Simulation summary

- Al2O3, (0001) film, roughly 9 angstroms thick: AM05 theoretical bandgap energy 5.1 eV
- SiO2, (0001) film, roughly 7 angstroms thick: rSCAN theoretical bandgap energy 4.2 eV